{"compound": "MgZnO2", "space_group": "No. 8", "method": "DFT (PBE)", "minimum distance from Zn to any other atom [Å]": 2.000}